{"compound": "magnesium vanadium oxide (MgVO3)", "space_group": "Cmcm", "method": "r2SCAN with the gap of HSE06, with independent particles", "k_film(248 nm)": 0.19, "refractive index n of the film at 248 nm": 1.78}
{"compound": "rhombohedral graphite (C)", "space_group": "R-3m", "method": "r2SCAN+rVV10, with independent particles", "k_film(248 nm)": 1.54, "refractive index n of the film at 248 nm": 1.33}
{"compound": "palladium chromium oxide (PdCr2O6)", "space_group": "Pnnm", "method": "r2SCAN+U with the gap of HSE06, with independent particles", "k_film(248 nm)": 1.52, "refractive index n of the film at 248 nm": 2.61}
{"compound": "MnPd12Bi3 intermetallic", "space_group": "P4/mmm", "method": "r2SCAN, with independent particles", "k_film(248 nm)": 2.05, "refractive index n of the film at 248 nm": 1.62}
{"compound": "scandium chromium oxide (Sc3CrO6)", "space_group": "R-3", "method": "r2SCAN with the gap of HSE06, with independent particles", "k_film(248 nm)": 0.01, "refractive index n of the film at 248 nm": 2.26}
{"compound": "BiSb3O9", "space_group": "P21/m", "method": "r2SCAN+rVV10 with the gap of HSE06, with independent particles", "k_film(248 nm)": 0.50, "refractive index n of the film at 248 nm": 2.52}
{"compound": "barium hafnium iridium oxide (Ba2HfIrO6)", "space_group": "Fm-3m", "method": "r2SCAN, with independent particles", "k_film(248 nm)": 0.69, "refractive index n of the film at 248 nm": 2.82}
{"compound": "lanthanum palladium hydride (LaPd3H6)", "space_group": "R3", "method": "r2SCAN, with independent particles", "k_film(248 nm)": 1.68, "refractive index n of the film at 248 nm": 2.22}